Simulation summary

TaV3O8 (tantalum vanadium oxide) [Amm2], +1% uniaxial strain along [010]; r²SCAN; net spin moment: 0.33 Bohr magnetons per atom
ZrSSe [P3m1]; PBE+D3(BJ) (remark: doubtful: the gap is so narrow that the bands may be crossed or inverted); theoretical smallest valence-to-conduction band gap at the same k-point: 0.681 eV
ordered MoSe0.5Te1.5 [P3m1], +1% biaxial strain in the (0001) plane, other dimensions held; TASK; theoretical VBM–CBM gap: 0.61 eV
PbZn5S3Se3 [Cm]; GGA-PBEsol; electron effective mass m*: 0.20 mₑ
HgF2 (mercury fluoride) [P42/mnm]; GW (G0W0@PBE); theoretical smallest valence-to-conduction band gap at the same k-point: 4.191 eV
Nb3Se4 [P63/m]; r²SCAN; elastic modulus C33: 170.0 GPa; elastic modulus C44: 62.74 GPa; ν_VRH: 0.249; polycrystalline longitudinal elastic wave velocity vl: 4.647 km s⁻¹; transverse acoustic velocity vT in polycrystalline form: 2.686 km s⁻¹; θD^el: 316.6 K
AuI (gold iodide) [P42/ncm]; PBE+D3(BJ) (remark: without LO-TO splitting); highest phonon wavenumber at q = 0 (without LO–TO splitting): 199 1/cm
ScNiBi intermetallic [F-43m], on the lattice of YNiBi; GGA-PBEsol; max. atomic spin moment ms: 0.000 Bohr magnetons; ν_VRH: 0.204; polycrystalline longitudinal elastic wave velocity vl: 3.854 km s⁻¹; transverse acoustic velocity vT in polycrystalline form: 2.351 km s⁻¹; θD^el: 276.9 K